Formula	Space group	Theory	Remark	Result
V₃Ni₅	Cmmm, No. 65	r²SCAN	metallic, and in good metals electrons carry most of the heat	bulk over shear modulus 2.33; longitudinal sound speed 6.33 km/s; transverse sound speed 3.31 km/s; mean sound speed 3.70 km/s; Debye temperature 491 K; minimum lattice thermal conductivity 1.4 W/(m K)
ZnNb₆S₈	P3̄, No. 147	r²SCAN	-	resistivity times mean free path along worst axis 83.8 ×10⁻¹⁶ Ω m²
Fr₂H₂Po	C2/c, No. 15	r²SCAN shifted to the HSE06 gap + spin-orbit coupling	-	refractive index at 589 nm (at 29° from c) 2.38; refractive index at 589 nm (along b) 2.42; refractive index at 589 nm (at 50° from a) 2.42
C₄H₁₂BrN	P4/nmm, No. 129	r²SCAN + spin-orbit coupling	-	valence spin splitting 0.00 meV; valence spin splitting coefficient α 0.00 eV Å; conduction spin splitting 0.00 meV; conduction spin splitting coefficient α 0.00 eV Å
MgW₄O₁₂	P1, No. 1	r²SCAN+U	-	field gradient Vzz (Mg) 1.23 ×10²¹ V/m²; field gradient's asymmetry (Mg) 0.65; quadrupole coupling size (Mg) 5.90 MHz; highest NQR line (Mg) 1.65 MHz
K3NdAs2S8	C2/c	r²SCAN+rVV10	-	formation energy -1.09 eV/atom
Sr₂AuZn₂	C2/m, No. 12	r²SCAN	-	states at Fermi level with spin-orbit coupling 0.56 per eV per atom
MgZrRuRh	P4mm, No. 99	r²SCAN	-	resistivity times mean free path along worst axis 13.9 ×10⁻¹⁶ Ω m²
La₂GaAl	Amm2, No. 38	r²SCAN	-	plasma frequency 2.46 eV; rms Fermi velocity 3.07 ×10⁵ m/s; resistivity times mean free path 28.7 ×10⁻¹⁶ Ω m²; lowest plasma frequency 2.07 eV; highest plasma frequency 2.86 eV; resistivity times mean free path along best axis 20.4 ×10⁻¹⁶ Ω m²
MgNi₂RuC	P4/mmm, No. 123	r²SCAN	-	reflectance (450 nm) 45 %; reflectance (550 nm) 58 %; reflectance (633 nm) 60 %; reflectance (650 nm) 61 %
AsTeSe	C2/m	r²SCAN+rVV10 shifted to the HSE06 gap	-	refractive index at long wavelengths 4.46; electronic permittivity 19.9; refractive index at 589 nm 4.78; birefringence at long wavelengths 1.806; birefringence at 589 nm 1.801; onset of direct absorption at 1 per μm 0.79 eV
La5Ir2Au	I4/mcm	r²SCAN	-	net spin moment (with spin-orbit coupling) 0.56 μB per formula unit
KRhH₂F₈	P1̄, No. 2	r²SCAN+rVV10 shifted to the HSE06 gap	-	refractive index at long wavelengths 1.64; electronic permittivity 2.69; refractive index at 589 nm 1.71; birefringence at long wavelengths 0.134; birefringence at 589 nm 0.174; onset of direct absorption at 1 per μm 3.08 eV
La5Ge2Sb2	Cmce	r²SCAN+rVV10	-	states at Fermi level with spin-orbit coupling 0.73 per eV per atom
PdPtGe2	P21/m	r²SCAN	-	states at the Fermi level per eV per atom of its element (Pd 4d) 0.20; states at the Fermi level per eV per atom of its element (Pt 5d) 0.19; states at the Fermi level per eV per atom of its element (Ge 4s) 0.082; states at the Fermi level per eV per atom of its element (Ge 4p) 0.21
CaNiAl₃	P2₁/m, No. 11	r²SCAN	-	quadrupole coupling size (Ni) 7.09 MHz; highest NQR line (Ni) 3.99 MHz
Sb3O2S3	I4/mmm	r²SCAN+rVV10	-	nearest neighbours (S–S) 2.05 Å; nearest neighbours (Sb–O) 2.27 Å; nearest neighbours (Sb–S) 2.41 Å
C₁₅H₁₃KN₂OS₂	P1̄, No. 2	r²SCAN+rVV10	-	electrons per atom (filled shells, N 2p) 3.4; band centre from the valence band top (filled shells, N 2p) -3.99 eV; electrons per atom (filled shells, H 1s) 0.7; band centre from the valence band top (filled shells, H 1s) -6.25 eV; electrons per atom (filled shells, S 3p) 4.4; band centre from the valence band top (filled shells, S 3p) -1.62 eV
La8NSe4S3	R-3m	r²SCAN+rVV10	-	wavelength (dip in reflectance) 530 nm; reflectance (dip in reflectance) 10 %
BaCuGa₆	P4/mmm, No. 123	r²SCAN	-	plasma frequency 4.91 eV; rms Fermi velocity 8.47 ×10⁵ m/s; resistivity times mean free path 18.3 ×10⁻¹⁶ Ω m²; lowest plasma frequency 3.60 eV; highest plasma frequency 5.45 eV; resistivity times mean free path along best axis 15.3 ×10⁻¹⁶ Ω m²
Hf₂Nb₃Si₄	P2₁/c, No. 14	r²SCAN	-	electrons per atom (filled shells, Hf 5d) 3.2; band centre from the Fermi level (filled shells, Hf 5d) -2.90 eV; electrons per atom (filled shells, Nb 4d) 4.5; band centre from the Fermi level (filled shells, Nb 4d) -2.92 eV; electrons per atom (filled shells, Si 3p) 2.8; band centre from the Fermi level (filled shells, Si 3p) -3.96 eV
Ra2PdAmO6	Fm-3m	r²SCAN	-	states at Fermi level with spin-orbit coupling 0.27 per eV per atom
NaScGeTe₃	P2₁/m, No. 11	r²SCAN+rVV10	-	electrons per atom (filled shells, Sc 3d) 1.7; band centre from the valence band top (filled shells, Sc 3d) -2.37 eV; electrons per atom (filled shells, Ge 4s) 1.7; band centre from the valence band top (filled shells, Ge 4s) -7.89 eV; electrons per atom (filled shells, Ge 4p) 2.4; electrons per atom (filled shells, Te 5s) 1.8
Th₄NpS₁₀	I4/m, No. 87	r²SCAN	-	energy above hull 9 meV/atom; cohesive energy 6.06 eV/atom; density 6.73 g/cm³; formation energy with spin-orbit coupling -2.211 eV/atom
Cs₄ScNp₃S₈	R3̄m, No. 166	r²SCAN+rVV10	-	mean Bader charge (Cs) 0.78 e; mean Bader charge (Sc) 1.89 e; mean Bader charge (Np) 1.88 e; mean Bader charge (S) -1.33 e
C₁₈H₆Ag₂N₁₄	P2₁/c, No. 14	HSE06	-	computed least direct gap 1.91 eV; computed band gap with spin-orbit coupling 1.89 eV
Ba₅Au₂Sn	I4/mcm, No. 140	r²SCAN	-	mean Bader charge (Ba) 1.04 e; mean Bader charge (Au) -1.46 e; mean Bader charge (Sn) -2.20 e
Ag₃NiF₇	C2/m, No. 12	r²SCAN+U	-	field gradient Vzz (Ni) 2.11 ×10²¹ V/m²; field gradient's asymmetry (Ni) 0.17; quadrupole coupling size (Ni) 8.28 MHz; highest NQR line (Ni) 4.16 MHz
Sr₂RhO₄ (distrontium rhodate)	I4/mmm, No. 139	r²SCAN	-	states at the Fermi level 0.30 per eV per atom
La₃Ti₂TaO₁₁	Pmc2₁, No. 26	r²SCAN shifted to the HSE06 gap	-	onset of direct absorption at 1 per μm 4.61 eV; computed onset above band gap 0.20 eV; onset of direct absorption at 10 per μm 5.15 eV; direct absorption at 589 nm 0.00 per μm; efficiency of an ideal solar cell 0.5 μm thick by direct absorption 0.0 %
Cs₂HPO₃	Pnma, No. 62	r²SCAN	-	computed least direct gap 5.57 eV
Li₃Mg₂US₆	C2/m, No. 12	r²SCAN shifted to the HSE06 gap	-	onset of direct absorption at 1 per μm 3.42 eV; computed onset above band gap 0.60 eV; onset of direct absorption at 10 per μm 3.60 eV; direct absorption at 589 nm 0.00 per μm; efficiency of an ideal solar cell 0.5 μm thick by direct absorption 3.1 %